compound	space group	system	theory	result
SF₆ adsorbate on hydroxylated hexagonal wurtzite ZnO(101̄0) with surface densities of 3.0 nm⁻² terminal OH, 3.0 nm⁻² bridging OH and 3.0 nm⁻² H₂O	-	molecularly adsorbed at 0.75 per nm²	r2SCAN+rVV10	shortest nonbonded F···Zn distance between adsorbate F and surface Zn 3.19 Å; largest Δd(S-F) on adsorption -0.005 Å
o-hafnium dioxide	#29	defect pair of interstitial H and interstitial H, charge 0, C1 symmetry, local vibrational mode: the 2nd highest of 4, a rattling of H2 mixed with its rotation, which is far from harmonic	PBEsol at r2SCAN's lattice	harmonic frequency ω 1210 cm-1
the gas-phase silylation Al(CH3)2Cl + SiH2Cl2 → Al(SiHCl2)(CH3)2 + HCl	-	-	ωB97X-D3(BJ)	ΔS of reaction at 1 bar and 298 K 1.5 J/(mol K); ΔZPVE from reactants to products -6.9 kJ mol⁻¹
2H-tungsten(IV) selenide	#194	B incorporated on the Se sublattice	r2SCAN+rVV10	number of unpaired electrons per defect of charge 0 1; number of unpaired electrons per defect of charge -1 0.0; local magnetic moment on the B atom in charge state 0, within its PAW sphere 0.05 μB